Calculated properties

Task: estimate the r2SCAN+D3(BJ) result for the (001) facet of VTi (P4/nmm) (12.9-Å-thick slab).
Answer: work function φ 3.42 eV

Task: estimate the MS1 result for a (100) film of HfTi2Al2 (about 7 Å thick (on the ordered crystal's own axes), with In for the outermost Al).
Answer: work function φ 4.01 eV